Computed values

Formula, Symmetry, Case, Theory, Calculated electronic band gap [eV]
(112̄0) ordered Rb₀.₅K₀.₅Cl surface, R3̄m, 11.3 Å film, PBE0@PBE, 6.3